[r2SCAN] CaMgNiAl₃ (Cmcm, #63): room-temperature resistivity = 13.6 μΩ cm
[r2SCAN] Ti₂InB₂ (P6̄m2, #187): room-temperature resistivity = 14.1 μΩ cm
[r2SCAN] SrNiSn₃ (I4mm, #107): room-temperature resistivity = 21.4 μΩ cm
[r2SCAN] NaCu₂P₂ (I4/mmm, #139): room-temperature resistivity = 10.6 μΩ cm
[r2SCAN] Mg₂Pt₄Si (I4/mmm, #139): room-temperature resistivity = 5.8 μΩ cm
[PBEsol] Nb₃Au₂ (I4/mmm, #139): room-temperature resistivity = 25.1 μΩ cm
[r2SCAN] Y₃As₂Te (P3̄m1, #164): room-temperature resistivity = 20.0 μΩ cm
[PBEsol] ScTi₂N₃ (I4/mmm, #139): room-temperature resistivity = 22.1 μΩ cm
[PBEsol] LaRhN (P4/mmm, #123): room-temperature resistivity = 10.3 μΩ cm
[PBEsol] La2MgSi2Te2 (P-3m1): room-temperature resistivity = 31.5 μΩ cm
[r2SCAN] NiPdZn2 (Pmmm): room-temperature resistivity = 4.4 μΩ cm
[PBEsol] lanthanum hexaboride (Pm3̄m, #221): room-temperature resistivity = 6.9 μΩ cm; vs experimental value: resistivity = 15 μΩ cm (simple cubic, CsCl-type, 293 K)
[r2SCAN] Pd₂AuIn (I4/mmm, #139): room-temperature resistivity = 4.2 μΩ cm
[r2SCAN] KCo₂As₂ (I4/mmm, #139): room-temperature resistivity = 23.1 μΩ cm
[PBEsol] LiTcGa₂ (I4/mmm, #139): room-temperature resistivity = 27.6 μΩ cm
[r2SCAN] Th₃Si₄ (Immm, #71): room-temperature resistivity = 29.3 μΩ cm
[PBEsol] PdIn (Pm-3m): room-temperature resistivity = 11.9 μΩ cm
[PBEsol] SrPd₃Zn₂ (P6/mmm, #191): room-temperature resistivity = 7.3 μΩ cm
[PBEsol] LiNi₂Si (Fm3̄m, #225): room-temperature resistivity = 6.0 μΩ cm
[r2SCAN] V₂SnC MAX phase (P6₃/mmc, #194): room-temperature resistivity = 24.6 μΩ cm
[PBEsol] LaIrAs (I4₁md, #109): room-temperature resistivity = 135.0 μΩ cm
[PBEsol] Zr₂CTe (P6₃/mmc, #194): room-temperature resistivity = 14.8 μΩ cm
[r2SCAN] YRh2In (Fm-3m): room-temperature resistivity = 16.0 μΩ cm
[PBEsol] perovskite LiNiH₃: room-temperature resistivity = 4.7 μΩ cm